Computed values

Q: What does WC give for the Hf-Ta-Fe compound HfTa2Fe3 [P4/mmm]?
A: The net moment is 0.32 μB/atom.